DFT results

Calculations on Ga on the W site in scheelite-type BaWO$_{4}$ (substituted fraction x = 1/4) with r2SCAN meta-GGA yield a net spin moment of the cell of 3 μB and a largest spin moment on one atom of 0.627 μB.
Calculations on Au on the Mo site in ZrMo$_{2}$O$_{8}$ [P$\bar{3}$m1] (with 16.7% gold) with r2SCAN+D3(BJ) yield a net spin moment of the cell of 1 μB and a largest spin moment on one atom of 0.311 μB.
Calculations on Pb on the In site (site 2 of 2) in KInCl$_{3}$ [R$\bar{3}$] (with 25% lead) with r2SCAN meta-GGA yield a net spin moment of the cell of 1 μB and a largest spin moment on one atom of 0.331 μB.
Calculations on S substituting for N (next to 2 Fe) in Ca2FeN2 [C2/m] (1 in 12) with HSE06 hybrid DFT (remark: not the ground state; doubtful: the cells may be in different spin or electronic states, so their differences needn't come from the stated change) yield a net spin moment of the cell of 17 μB and a largest spin moment on one atom of 3.042 μB.
With r2SCAN meta-GGA, we obtain for Co substituting for Bi in Bi2Se3O10 [C2/c] (1 in 4) a net spin moment of the cell of 4 μB and a largest spin moment on one atom of 2.951 μB.
Calculations on neutral antisite Co on the Se sublattice in Co$_{3}$C$_{2}$Se$_{2}$O$_{10}$ [C2/m] (34-atom host supercell) with HSE06 hybrid DFT yield a net spin moment of the cell of 19 μB and a largest spin moment on one atom of 2.749 μB.
With DFT (PBEsol), we obtain for Y substituting for Sr in SrV2O6 [C2/m] (1 in 6) (remark: doubtful: the moment doesn't fit the electron count, so bands are partly filled on this k-mesh) a net spin moment of the cell of 0.710 μB and a largest spin moment on one atom of 0.087 μB.
With DFT (PBEsol), we obtain for Ge on the Bi site in Bi$_{2}$SSe$_{2}$ [C2/m] (substituted fraction x = 1/14) (remark: doubtful: the moment doesn't fit the electron count, so bands are partly filled on this k-mesh) a net spin moment of the cell of 0.833 μB and a largest spin moment on one atom of 0.109 μB.
Calculations on a neutral N vacancy (next to 1 Al and 3 Sc) in Sc$_{2}$Ga$_{3}$Al$_{3}$N$_{8}$ [Pm] (32-atom host supercell) with DFT (PBEsol) (remark: doubtful: two programs disagree under PBEsol) yield a net spin moment of the cell of 0.999 μB.
With DFT-LDA, we obtain for B on the C site in LiCoC$_{4}$O$_{4}$ [P$\bar{4}$3m] (with 25% boron) (remark: doubtful) a net spin moment of the cell of 0.312 μB and a largest spin moment on one atom of 0.107 μB.
With DFT (PBEsol), we obtain for neutral interstitial K in K$_{4}$CdBr$_{6}$ [R$\bar{3}$c] (44-atom host supercell) (remark: doubtful: the moment doesn't fit the electron count, so bands are partly filled on this k-mesh) a net spin moment of the cell of 0.750 μB and a largest spin moment on one atom of 0.300 μB.
Calculations on Ti on the Cd site in hawleyite (CdS) (substituted fraction x = 1/16) with HSE06 hybrid DFT (remark: doubtful) yield a net spin moment of the cell of 1.999 μB and a largest spin moment on one atom of 1.570 μB.